Calculated properties

| compound | system | method | remark | result |
|---|---|---|---|---|
| low-cristobalite SiO2(101) with 4.9 single silanol groups per square nanometre | reaction O-AlMe2* + O3 → O-AlMe(OOOMe)* (oxidant's insertion; following O-H* + AlMe3 → O-AlMe2* + CH4; the grafted Al is bonded to one O and one OH of the surface), 1.63 nm² simulation cell | rev-vdW-DF2//r2SCAN+rVV10 | not checked against measurements; the surface has already gained unpaired spins | reactant adsorption energy (negative if bound) -0.64 eV |
| clean Ge(111) 2×2 surface with Ge adatoms | reaction GeCl4(g) → GeCl3* + Cl* (dissociative adsorption; GeCl3 goes to the Ge rest atom and Cl to the Ge adatom) at an adatom and the nearest rest atom (bare Ge and bare Ge), 1.66 nm² simulation cell | HSE06-D3(BJ)//r2SCAN+rVV10 | not checked against measurements | reactant adsorption energy (negative if bound) -0.73 eV; reaction energy from separated reactants to product -2.29 eV |
| slab of Si(110) whose top-layer atoms are each capped with one H | etch step (*Si)(*SiH)2Si(OCH3) + HCl(g) → (*Si)(*SiH)SiCl(OCH3) + *SiH2 (HCl breaking the Si-Si chain bond), lateral cell size: 1.25 nm² | HSE06-D3(BJ)//r2SCAN+rVV10 with a ωB97M-V cluster correction | not checked against measurements | E_ads of the reactant (negative if bound) -0.20 eV; product energy relative to the separated reactants 0.15 eV |